Simulation summary

[GGA-PBEsol] Ga4NPAs2 (I-42m): energy relative to the P-4m2 ordering = -5.796 meV/atom